DFT results

compound  space group  case  method  remark  result
orthorhombic TiSi  Pnma  C(i) migration, highest-energy TS for 3D migration, C coordination: 2 Ti + 3 Si  r²SCAN  -  vibrational quantum of C for the lower of two modes orthogonal to the reaction coordinate (rigid host) 62 meV; vibrational quantum of C for the higher of two modes orthogonal to the reaction coordinate (rigid host) 110 meV
cubic Cu  Fm-3m  C(i), lowest-energy site, C coordinated by 6 Cu  r²SCAN  -  C LVM energy (lowest of 3 modes, fixed host) 73 meV; second-lowest of the three local vibrational mode energies of C (host atoms fixed) 73 meV; highest vibrational mode energy ħω of C (host atoms fixed) 73 meV
cubic W  Im-3m  C(i), lowest-energy site, C coordinated by 6 W  r²SCAN  -  C LVM energy (lowest of 3 modes, fixed host) 67 meV; second-lowest of the three local vibrational mode energies of C (host atoms fixed) 67 meV; highest vibrational mode energy ħω of C (host atoms fixed) 126 meV
cubic Fe  Im-3m  C–vacancy complex, ferromagnetic state, C–Fe coordination number 5  RPBE  -  C LVM energy (lowest of 3 modes, fixed host) 48 meV; second-lowest of the three local vibrational mode energies of C (host atoms fixed) 62 meV; highest vibrational mode energy ħω of C (host atoms fixed) 62 meV
Ni3Al  Pm-3m  C trapped at a vacancy of Al, C next to 6 Ni  r²SCAN  run without spin, though r2SCAN would give the crystal moments  C LVM energy (lowest of 3 modes, fixed host) 84 meV; second-lowest of the three local vibrational mode energies of C (host atoms fixed) 85 meV; highest vibrational mode energy ħω of C (host atoms fixed) 85 meV
tetragonal Al3Ti  I4/mmm  V_Ti–C complex, C coordinated by 4 Al and 1 Ti  r²SCAN  -  C LVM energy (lowest of 3 modes, fixed host) 56 meV; second-lowest of the three local vibrational mode energies of C (host atoms fixed) 62 meV; highest vibrational mode energy ħω of C (host atoms fixed) 87 meV
Ni2Si  Pnma  C trapped at a vacancy of Si, C next to 6 Ni  r²SCAN  -  C LVM energy (lowest of 3 modes, fixed host) 41 meV; second-lowest of the three local vibrational mode energies of C (host atoms fixed) 51 meV; highest vibrational mode energy ħω of C (host atoms fixed) 66 meV
cubic Al2Au  Fm-3m  V_Au–C complex, C in 6-fold Al coordination  r²SCAN  -  C LVM energy (lowest of 3 modes, fixed host) 23 meV; second-lowest of the three local vibrational mode energies of C (host atoms fixed) 33 meV; highest vibrational mode energy ħω of C (host atoms fixed) 36 meV
Pt  Fm-3m  interstitial C, most stable site, C next to 4 Pt  r²SCAN  run without spin, though r2SCAN would give the crystal moments  C LVM energy (lowest of 3 modes, fixed host) 85 meV; second-lowest of the three local vibrational mode energies of C (host atoms fixed) 85 meV; highest vibrational mode energy ħω of C (host atoms fixed) 85 meV
CoSi  P213  interstitial C, another low site, C next to 3 Co and 3 Si, 1.77 Å from the nearest ideal Si site  r²SCAN  -  C LVM energy (lowest of 3 modes, fixed host) 80 meV; second-lowest of the three local vibrational mode energies of C (host atoms fixed) 80 meV; highest vibrational mode energy ħω of C (host atoms fixed) 82 meV
tetragonal Al2Cu  I4/mcm  C(i) migration, at the highest-energy transition state for diffusion along [001], C coordinated by 5 Al and 2 Cu  r²SCAN  -  vibrational quantum of C for the lower of two modes orthogonal to the reaction coordinate (rigid host) 54 meV; vibrational quantum of C for the higher of two modes orthogonal to the reaction coordinate (rigid host) 86 meV
cubic AlRu  Pm-3m  V_Al–C complex, C coordinated by 4 Ru and 1 Al  r²SCAN  -  C LVM energy (lowest of 3 modes, fixed host) 59 meV; second-lowest of the three local vibrational mode energies of C (host atoms fixed) 66 meV; highest vibrational mode energy ħω of C (host atoms fixed) 66 meV